Computed values

Q: What does HSE06 hybrid DFT give for defect complex of an oxygen vacancy and an added fluorine atom near the a-SiO2/a-InGaZnO4 heterointerface (0.7 Å deep in a-InGaZnO4, measured from interface 2) (remark: one site in one model; shallow levels aren't counted)?
A: The charge state stable throughout the band gap of amorphous InGaZnO4 is 1 e.

Task: estimate the HSE06 hybrid DFT result for Ge_Ga + H near the interface of amorphous Al2O3 on amorphous InGaZnO4 (2.2 Å deep in a-InGaZnO4, measured from interface 1) (remark: one site in one model; shallow levels aren't counted).
Answer: charge state stable throughout the band gap of amorphous InGaZnO4 2 e